Computed values

When an In atom (bonded to 5 O and 1 H; to 6 O without the defect; 2.28 Å from the defect) at an O vacancy holding one H (charge +1; as H on metal; the missing O was bonded to 1 In, 2 Ga and 1 Zn; nearest metals Ga at 1.8 Å, Zn at 2.1 Å, In at 2.3 Å, Ga at 2.3 Å and Ga at 3.4 Å) in glassy InGaZnO4 is calculated with r2SCAN (remark: such values missed their lab check, which had only other elements; a learned potential made the glass; the sign means little, as η is near 1), the ¹¹⁵In quadrupole coupling C_Q (eQV_zz/h) is 250 MHz and the η_Q is 0.94.